Simulation summary

[PBEsol + Landauer transport] 70° asymmetrical (1 1̄ 0)//(5 1̄ 1̄2) boundary in C11b-structured MoSi₂ (remark: the same calculation in r2SCAN missed its lab check on pure metals' clean boundaries; sensitive to the cell, as the crystal has few channels): RA product = 12.0 fΩ m², mean electron reflectivity seen from the (1 1̄ 0) grain = 57.4 %, mean electron reflectivity seen from the (5 1̄ 1̄2) grain = 66.4 %, conductance per area from the Landauer formula = 0.05164 ×10¹⁵ S/m²
[PBEsol + SOC + Landauer transport] Σ53 (950)[001] symmetric tilt grain boundary in bcc W (remark: the same calculation in r2SCAN missed its lab check): RA product = 1.44 fΩ m², ⟨R⟩, average electron reflection probability = 53.2 %, conductance per area from the Landauer formula = 0.3684 ×10¹⁵ S/m²
[r²SCAN + Landauer transport] bcc-W(110)/W₅Si₃/bcc-W(110) with a roughly 10 Å melt-quenched W₅Si₃ layer, the lowest in energy of 3 small samples, listed from the bottom up, close-packed rows parallel (remark: this method missed its lab check on sharp joins of pure metals; a learned potential made the glass; the film has at least partly crystallized): RA product = 3.34 fΩ m², ⟨R⟩, average electron reflection probability = 72.8 %, conductance per area from the Landauer formula = 0.2178 ×10¹⁵ S/m²
[LAK + Landauer transport] bcc Mo(110) / 4 atomic planes of bcc Ta(110) / fcc Cu(111) junction, listed from the bottom up, matched at 7:7:9 surface cells, strained by up to 3.9%, each crystal's close-packed rows turned from the last one's by 0° then 6° (remark: the same calculation in r2SCAN missed its lab check on sharp joins of pure metals; an idealized interface): RA product = 2.18 fΩ m², R̄ (incident from bottom Mo) = 70.5 %, 1 − T̄ for electrons incident from the upper Cu (T̄ = mean transmission probability) = 70.9 %, conductance per area from the Landauer formula = 0.3243 ×10¹⁵ S/m²
[r²SCAN + Landauer transport] the fcc Cu(111) / 7 atomic planes of N-terminated rock-salt TiN(111) / fcc Cu(111) junction, listed from the bottom up, matched at 13:9:13 surface cells, strained by up to 1%, each crystal's close-packed rows turned from the last one's by 14° then 14°, the two leads twinned (remark: this method missed its lab check on sharp joins of pure metals; an idealized interface): RA product = 2.62 fΩ m², ⟨R⟩, average electron reflection probability = 74.5 %, conductance per area from the Landauer formula = 0.2841 ×10¹⁵ S/m²
[LAK + Landauer transport] Σ5 (210)[001] symmetric tilt grain boundary in rock-salt TiC (remark: the same calculation in r2SCAN missed its lab check on pure metals' clean boundaries): RA product = 12.4 fΩ m², ⟨R⟩, average electron reflection probability = 80.0 %, conductance per area from the Landauer formula = 0.06444 ×10¹⁵ S/m²
[LDA + Landauer transport] hcp Ru(0001) / 12 atomic planes of O-terminated rutile RuO2(100) / hcp Ru(0001) junction, listed from the bottom up, matched at 12:5:12 surface cells, strained by up to 3%, close-packed rows parallel (remark: the same calculation in r2SCAN missed its lab check on sharp joins of pure metals; an idealized interface; a layer is distorted or partly rebuilt; its magnetic state is unsure; a lower structure may exist): RA product = 2.70 fΩ m², ⟨R⟩, average electron reflection probability = 82.2 %, conductance per area from the Landauer formula = 0.3048 ×10¹⁵ S/m²
[LAK + Landauer transport] Σ31 (651)[-111] symmetric tilt grain boundary in bcc Ta (remark: the same calculation in r2SCAN missed its lab check; may depend on the cell's size): RA product = 0.571 fΩ m², ⟨R⟩, average electron reflection probability = 48.2 %, conductance per area from the Landauer formula = 0.8451 ×10¹⁵ S/m²
[LAK + Landauer transport] Σ7 (21-30)[0001] symmetric tilt grain boundary in hcp Ru (remark: the same calculation in r2SCAN missed its lab check): RA product = 0.579 fΩ m², ⟨R⟩, average electron reflection probability = 45.9 %, conductance per area from the Landauer formula = 0.7924 ×10¹⁵ S/m²
[r²SCAN + Landauer transport] interface between two Si-terminated fluorite CoSi₂(111) slabs with 3.3 interfacial O atoms per nm², listed from the bottom up, close-packed rows parallel, the two leads aligned (remark: this method missed its lab check on sharp joins of pure metals; an idealized interface; may not be converged; a lower structure may exist): RA product = 1.61 fΩ m², ⟨R⟩, average electron reflection probability = 57.1 %, conductance per area from the Landauer formula = 0.3548 ×10¹⁵ S/m²
[LAK + Landauer transport] Σ13 (320)[001] symmetric tilt grain boundary in fluorite NiSi2 (remark: the same calculation in r2SCAN missed its lab check on pure metals' clean boundaries): RA product = 3.92 fΩ m², ⟨R⟩, average electron reflection probability = 67.1 %, conductance per area from the Landauer formula = 0.1711 ×10¹⁵ S/m²
[LAK + Landauer transport] Ir (fcc) GB Σ9 (552)/(1̄1̄2) (asymmetric tilt about [11̄0]) (remark: the same calculation in r2SCAN missed its lab check): RA product = 0.634 fΩ m², mean electron reflectivity seen from the (552) grain = 55.2 %, mean electron reflectivity seen from the (1̄1̄2) grain = 55.6 %, conductance per area from the Landauer formula = 0.8736 ×10¹⁵ S/m²
[PBEsol + Landauer transport] bcc-Mo(110)/Ta₂ON/bcc-Mo(110) with a roughly 10 Å melt-quenched Ta₂ON layer, the lowest in energy of 3 small samples, listed from the bottom up, close-packed rows parallel (remark: the same calculation in r2SCAN missed its lab check on sharp joins of pure metals; a learned potential made the glass; the film is partly ordered): RA product = 6.59 fΩ m², ⟨R⟩, average electron reflection probability = 88.7 %, conductance per area from the Landauer formula = 0.1347 ×10¹⁵ S/m²
[PBEsol + Landauer transport] the Σ3 (55-7)/(-1-13)[1-10] asymmetric tilt grain boundary in fcc Rh (remark: the same calculation in r2SCAN missed its lab check): RA product = 0.362 fΩ m², mean electron reflectivity seen from the (557̄) grain = 43.9 %, mean electron reflectivity seen from the (1̄1̄3) grain = 46.8 %, conductance per area from the Landauer formula = 1.250 ×10¹⁵ S/m²
[r²SCAN + Landauer transport] (11-24)[1-100] symmetric tilt grain boundary in AlB2-type TiB2 (remark: this method missed its lab check on pure metals' clean boundaries; a lower structure may exist): RA product = 5.51 fΩ m², ⟨R⟩, average electron reflection probability = 63.1 %, conductance per area from the Landauer formula = 0.1146 ×10¹⁵ S/m²
[LAK + Landauer transport] asymmetric 93° grain boundary (-1 -1 0)/(4 0 1) in C49 ZrSi2 (remark: the same calculation in r2SCAN missed its lab check on pure metals' clean boundaries): RA product = 5.34 fΩ m², mean electron reflectivity seen from the (1̄ 1̄ 0) grain = 62.1 %, mean electron reflectivity seen from the (4 0 1) grain = 62.9 %, conductance per area from the Landauer formula = 0.1171 ×10¹⁵ S/m²